First-principles data

reaction Ir(C2H4)2(Cp)* + O* → Ir(cyclo[CCHCHCHCH])(C2H4)2* + OH* on Ir(100) by harmonic transition-state theory on optB88-vdW//rev-vdW-DF2 (remark: the same calculation in rev-vdW-DF2 missed its lab check on barriers; an adsorbate's ring lies on the surface, and has nearly left its metal; DFT didn't follow the whole path) → log10 of the backward rate constant in s⁻¹ (300 °C, per site at unit coverages) -17.2
SiH₃Cl* → SiH₃* + Cl* on Co/Si-terminated CoSi(100) with 1.9 (EtCp) per nm² already adsorbed, 1.56 nm² cell by optB88-vdW//rev-vdW-DF2 (remark: the same calculation in rev-vdW-DF2 missed its lab check on clean surfaces' barriers; it may split as it lands) → activation barrier from the adsorbed reactant 0.37 eV
a shorted capacitor of polar (Pca21) HfO2 (001) between Mo(110) electrodes, 8 cation planes thick, bcc Mo strained to fit the film, abrupt single-domain model, polarization counted from cubic fluorite, with 1/2 N added for each outermost cation at its top interface, polarized away from the top interface, planes counted from the interface that the polarization points away from by r2SCAN+rVV10 (remark: not checked against measurements) → mean cation Bader charge in cation plane 1 2.57 e, mean cation Bader charge in cation plane 2 2.65 e, mean cation Bader charge in cation plane 3 2.65 e, mean cation Bader charge in cation plane 4 2.65 e, mean cation Bader charge in cation plane 5 2.66 e, mean cation Bader charge in cation plane 6 2.66 e
δ-Ni₂Si(100) slab in which one Ni atom 3.8 Å below the Ni-terminated surface is replaced by Pd, axes b < a < c by rev-vdW-DF2 → height of Pd above the clean surface's top atoms -3.70 Å, displacement of Pd from the lattice site 0.07 Å, distance from Pd to the nearest Si 2.37 Å, distance from Pd to the nearest Ni 2.63 Å, Bader charge of Pd -0.76 e, largest displacement of a host atom 0.14 Å
atomic H adsorbed on Al-terminated θ-CuAl2(001) precovered with 2.2 Me-amd per nm², 1.83 nm² cell, Me-amd: N,N'-dimethylacetamidinate by RPBE//rev-vdW-DF2 (remark: the same calculation in rev-vdW-DF2 missed its lab check on clean surfaces; the layer has a lower arrangement that the search missed; the clean surface's cell may differ in width) → change in adsorption energy from the clean surface (positive if weaker) -0.09 eV
tetragonal Al₃Ta in I4/mmm, tetragonal, D022 structure, under a constant hydrostatic tension of 2 GPa, in shear on (001) along [010], other stresses relaxed, stress and strain counted from the hydrostatic state by r2SCAN meta-GGA (remark: past the first instability in r2SCAN) → true shear stress (at 21% shear strain) 17.1 GPa, true shear stress (at 24.5% shear strain) 18.1 GPa, true shear stress (at 28% shear strain) 18.6 GPa, true shear stress (at 29.7% shear strain) 18.6 GPa, true shear stress (at 31.5% shear strain) 18.6 GPa, true shear stress (at 33.2% shear strain) 18.3 GPa
RuO(OH)/RuAl(110) with mixed Al/Ru termination by rev-vdW-DF2 (remark: this method missed its lab check) → formation energy (against Ru(s), H2O(g) and H2(g)) 0.24 eV
amorphous Ga-Zn-O with Ga:Zn = 1:2, Zn atom (bonded to 4 O; 2.96 Å from the defect) at an O vacancy holding one H (charge -1; as H on metal; the missing O was bonded to 1 Ga and 3 Zn; nearest metals Zn at 1.3 Å, Ga at 1.7 Å, Zn at 2.0 Å, Zn at 2.1 Å and Zn at 3.2 Å) by r2SCAN meta-GGA (remark: such values missed their lab check; a learned potential made the glass; it may ionize in a larger cell; metals trap two of the electrons, and in HSE06 such forms are almost never as stable as charge +1) → quadrupole coupling C_Q of ⁶⁷Zn -25.5 MHz, field-gradient asymmetry η 0.51
amorphous SiO₂ network averaging 1/6 OH group per Si atom (model stoichiometry Si₃₆O₇₅H₆), reaction Si-O + CH3OH → Si-OCH3 + H-O of one molecule with one Si-O bond, at one 1.61 Å bond picked as typical, with the attacked Si bonded to 4 O, and the leaving O to 2 Si at an angle of 156° to the bond, before the molecule comes by r2SCAN+rVV10 (remark: the glass is a bond-switching model) → Bader charge of the attacked Si 3.27 e, Bader charge of the leaving O -1.63 e
α-cristobalite SiO2(101) with 4.9 single silanols per nm², band of the O-H stretch of weakly hydrogen-bonded OH bonded to Si (3 modes per cell) at the reacting site before the step Mg-O-H* + HfCl4 → Mg-O-HfCl3* + HCl (earlier: MgCp2 binds at O-H and loses Cp as CpH, then H2O replaces the grafted group's Cp with OH, releasing CpH), 1.6 nm² cell by GGA-PBEsol (remark: not checked against measurements; other bonds also changed, which the equation doesn't show) → infrared intensity (per cell, field normal to the surface) 24 km/mol
a single Pt adatom on Ag(111) under 3% of biaxial tension by RPBE (remark: not checked against measurements) → hopping diffusion barrier in the easiest direction 0.049 eV
unsupported (101) slab of rutile GeO₂ (space group P42/mnm) containing 6 cation layers, 2×1 cell, with 1 × (3 O replaced by 2 N) on each face per 46 Å² cell by one-shot HSE06 on r2SCAN+rVV10 orbitals and geometries (remark: not checked against measurements; the k-mesh can miss a band edge) → ionisation energy (mean of both faces) 8.40 eV, electron affinity (mean of both faces) 5.21 eV, calculated band gap (counting any surface states) 3.19 eV
a-In–Ga–Zn–O with cation ratio In:Ga:Zn = 2:3:1, O atom (bonded to 1 In and 2 Ga; 3.21 Å from the defect) at an O vacancy with one H 3.0 Å away (charge -1; as H on metal; the missing O was bonded to 2 Ga and 1 Zn; the metals nearest to the vacant site are Zn at 1.8 Å, In at 2.0 Å, In at 2.5 Å, Ga at 3.3 Å and Ga at 3.5 Å) by HSE06 on r2SCAN geometries (remark: such values missed their lab check; a learned potential made the glass; metals trap two of the electrons, and in HSE06 such forms are almost never as stable as charge +1; includes a lasting rearrangement of the glass) → quadrupole coupling C_Q of ¹⁷O 4.50 MHz
amorphous InGaZnO₄ surface with 6.9 OH groups per nm², band of the bend of OH bonded to Al and In (the higher in wavenumber of 2 such; one mode per cell) at the reacting site before the step O-H* + O-AlCl2* → (O)2AlCl* + HCl (earlier: AlCl3 monomer binds at O-H and loses Cl as HCl), 1.2 nm² cell by r2SCAN+rVV10 (remark: such values missed their lab check in r2SCAN+rVV10; one small patch, and a learned potential made the glass; other bonds also changed, which the equation doesn't show) → harmonic wavenumber 1212 cm-1, harmonic wavenumber with D in place of H 879 cm-1
bare θ-TaN(0001), ending in Ta, ordered monolayer of the carboxylic acid C9H18O2 (R-COOH → RCOO* + ½ H2, R = octyl), 3.84 molecules per nm², 2 per cell by rev-vdW-DF2 (remark: a carboxylate has bent over, and binds through its carbon too) → number of gauche bonds in the tails 0 per cell, mean number of bonds to the surface 9 per molecule, mean bond length from the molecule's O to the surface's Ta 2.28 Å, mean bond length from the molecule's C to the surface's Ta 2.47 Å
GaAs, O on the As site (O_{As}), charge +1, C3v symmetry, local vibrational mode: the highest of 2, 2-fold degenerate by r2SCAN meta-GGA → isotope shift of the harmonic wavenumber (¹⁸O in place of ¹⁶O at the defect's O) -20.6 cm-1
bare MgO(100) surface, ordered monolayer of the phosphonic acid C10H6F17O3P (R-PO(OH)2 → RPO3H* + H*, R = 1H,1H,2H,2H-perfluorodecyl, H* on a surface anion), 2.84 molecules per nm², 1 per cell by rev-vdW-DF2 (remark: not checked against measurements) → reaction energy per molecule (from the uncoated surface and the gas, negative if favourable) -2.58 eV, reaction energy per area (from the uncoated surface and the gas, negative if favourable) -7.3 eV/nm²
a regular Hf atom (as a self-trapping site) near the interface of HfO2/SiO2 on Si0.75Ge0.25(001) strained to Si, 0.7 Å into the amorphous SiO2 from interface 2, the first interface of SiO2 with HfO2, at a site bonded to 5 O by HSE06 hybrid DFT (remark: one site in one model) → net spin moment (charge state 0) 0.00 μB
bare Ru(0001) surface, band of the bend of CH bonded to two C and Ru (mixed with the C-C stretch of CH bonded to two C and Ru; the 4th highest in wavenumber of 7 such; 6 modes per cell) at the reacting site after the step RuCp2 → Ru(C5H5)* + C5H5*, 1.0 nm² cell by r2SCAN+rVV10 (remark: not checked against measurements; the product may have lower forms) → infrared intensity (per cell, field normal to the surface) 1.2 km/mol
GaAs (F-43m) with Pb on 6.25% of the Ga sites (1.4×10²¹ cm⁻³), periodic array of neutral dopants, at the undoped r2SCAN lattice, no spin-orbit coupling by TASK on r2SCAN geometries (remark: not checked against measurements; its carriers are neither clearly free nor bound) → magnetic moment per dopant 0.83 μB, magnetic moment on Pb 0.13 μB, magnetic moment on Pb's neighbors 0.35 μB
Si dangling bond (backed by three C) with added OH near the interface of nitrided SiO2 on the polar faces of 4H-SiC, 0.7 Å into the 4H-SiC from interface 1, the Si face, (0001), of 4H-SiC against nitrided SiO2 by r2SCAN meta-GGA (remark: one site in one model; the site was built around H, so may be tight; a lower structure may be missing; its depth differs with its charge; not checked against measurements) → binding energy (positive if bound) relative to a free OH radical (charge 0 before and after) 5.47 eV, binding energy (positive if bound) relative to a free OH radical (Fermi level at the VBM of 4H-SiC) 4.41 eV, binding energy (positive if bound) relative to a free OH radical (Fermi level at mid-gap of 4H-SiC) 5.47 eV, binding energy (positive if bound) relative to a free OH radical (Fermi level at the CBM of 4H-SiC) 5.31 eV
a-In–Ga–Zn–O with cation ratio In:Ga:Zn = 2:1:3, O atom (bonded to 1 In, 1 Ga and 2 Zn; 3.06 Å from the defect) at an O vacancy holding one H (charge -1; as H on metal; the missing O was bonded to 2 In and 2 Zn; nearest metals In at 1.4 Å, In at 2.3 Å, Zn at 2.4 Å, Zn at 3.1 Å and Zn at 3.1 Å) by LAK on r2SCAN geometries (remark: such values missed their lab check; a learned potential made the glass; it may ionize in a larger cell; metals trap two of the electrons, and in HSE06 such forms are almost never as stable as charge +1) → quadrupole coupling C_Q of ¹⁷O 2.03 MHz
cubic ZnSe in F4̄3m, cubic, nitrogen on the selenium sublattice at the Zn-core 30° Shockley partial dislocation, Burgers vector 1/6⟨112⟩, line along ⟨110⟩, glide plane (111), core structure: glide set, unreconstructed, one defect per 16.0 Å of line by HSE06 on r2SCAN geometries (remark: the same calculation in r2SCAN missed its lab check in Si; includes the potential of a charged line, which depends on the cell) → binding energy to the dislocation (positive if they attract, charge -1) 0.85 eV
heterobilayer of SnSSe over SnS₂, stacked AbC AcB, with atomic planes Se, Sn, S from the bottom up in the upper layer, sites lettered from the bottom, anions in capitals, strained to a common lattice by r2SCAN+rVV10 (remark: not checked against measurements) → interlayer spacing between the facing atomic planes 3.116 Å, electrostatic potential step (vacuum above minus below) -244.4 mV, interlayer shear mode of rigid layers 17.8 cm-1, interlayer breathing mode of rigid layers 29.7 cm-1, electron transfer from the lower layer to the upper -1.94 ×10¹² cm⁻²
diamond cubic Si in Fd-3m, Ga on Si's site next to Ga on Si's site, net spin 0 μB at charge 0 and 1 μB at charge -1 by HSE06 hybrid DFT (remark: such values missed their lab check) → relaxation energy (charge 0, from the geometry of charge -1) 0.24 eV, Huang Rhys factor (charge 0, from the geometry of charge -1) 15, effective phonon energy (charge 0, along the 0/-1 configuration coordinate) 16 meV, relaxation energy (charge -1, from the geometry of charge 0) 0.34 eV, Huang Rhys factor (charge -1, from the geometry of charge 0) 15, effective phonon energy (charge -1, along the 0/-1 configuration coordinate) 23 meV
trigonal V₂N in P3̄1m, trigonal, interstitial F (Fᵢ), most stable site, F next to 6 V and 8 N, F taken from F2 gas by r2SCAN meta-GGA (remark: not checked against measurements) → solution energy (without zero-point energy) -0.70 eV, solution energy (with zero-point energy) -0.68 eV
(0001) facet of LaF₃, reaction La(tfac)3* → La vacancy + La(tfac)3(g) (tfac = trifluoroacetylacetonate) at a top La atom (originally bonded to 9 F), 1.33 nm² cell by rev-vdW-DF2//r2SCAN+rVV10 (remark: not checked against measurements; a state may be metastable) → desorption energy of the etch product 3.98 eV
GaN(0001) with three Cl for every four top Ga atoms, recoil ejection of GaCl from the surface, kick along the outward normal to the group GaCl as a whole with ligands that it shared with its neighbours, which has 3 Ga-N, 1 Ga-Cl and 1 Cl-Ga bonds to the surface and whose Ga lies 2.12 Å below the highest atom, 1.05 nm² cell at 0 K, one trajectory after a recoil of 8.724 eV, the departing fragment being the kicked atoms with any ligands that hung on them, less any that have broken away by r2SCAN molecular dynamics (remark: may be off, as the trajectory didn't conserve energy well) → rise of the departing fragment (at 201.44 fs) 3.51 Å, rise of the departing fragment (at 274.42 fs) 4.01 Å, rise of the departing fragment (at 395.12 fs) 4.50 Å, rise of the departing fragment (at 456.87 fs) 5.01 Å
polar orthorhombic (Pca21) HfO₂ with Sr on 3.12% of the cation sites and Nb on 6.25% of the cation sites, stress-free, one quasi-random Hf29Nb2SrO64 cell, single domain, axis 1 the long one and 3 along the polarization as counted from fluorite by r2SCAN+rVV10 (remark: not checked against measurements) → piezoelectric constant d33 -2.1 pm/V, piezoelectric constant d31 -3.2 pm/V, piezoelectric constant d32 -1.9 pm/V, piezoelectric constant d15 -2.3 pm/V, piezoelectric constant d24 7.7 pm/V, piezoelectric constant d33,f of a clamped film (along c) -3.69 pm/V
cubic HfN in Fm3̄m, cubic, Fe on the N site (Fe_{N}) by PBEsol on r2SCAN geometries (remark: not checked against measurements) → solution energy (against bulk Fe and N2) 6.23 eV
m-ZrO₂, interstitial C (Cᵢ), net spin 0 μB at charge +4 and 1 μB at charge +3, in a metastable form at charge +3 by r2SCAN meta-GGA (remark: one charge is never the lowest (negative U); such values missed their lab check) → relaxation energy (charge +4, from the geometry of charge +3) 1.94 eV, Huang Rhys factor (charge +4, from the geometry of charge +3) 36, effective phonon energy (charge +4, along the +4/+3 configuration coordinate) 51 meV, relaxation energy (charge +3, from the geometry of charge +4) 1.33 eV, Huang Rhys factor (charge +3, from the geometry of charge +4) 24, effective phonon energy (charge +3, along the +4/+3 configuration coordinate) 51 meV
SiH₂Cl adsorbed on the Si-terminated TaSi₂(101̄2) surface precovered with 11.8 Si atoms/nm², 1.53 nm² cell by r2SCAN+rVV10//rev-vdW-DF2 (remark: the same calculation in rev-vdW-DF2 missed its lab check on clean surfaces) → formation energy (against SiH4(g), HCl(g) and H2(g)) -1.85 eV, change in adsorption energy from the clean surface (positive if weaker) 0.02 eV